Computed values

ordered In₀.₅Ga₀.₅Se, nanosheet, two monolayers in the same orientation, selenium above selenium | HSE06+D3(BJ) (remark: doubtful) | ionisation energy 5.97 eV
YLuGe2 (Pbcm), 2 + 2 superlattice | HSEsol+SOC | theoretical bandgap energy 0.00 eV
Ru₃AsP (P-3m1), superlattice, 2/2 stacking | PBEsol | DOS within ~0.4 eV of E_F 0.675 states/eV per atom
PtCu3 (I4/mmm) | PBEsol (remark: doubtful: two programs disagree under PBEsol) | refractive index at 193 nm 1.314